According to PBE+D3(BJ), GaAsP2 (space group Cm, No. 8) has a harmonic mean of the directional hole effective masses of 0.268 m0.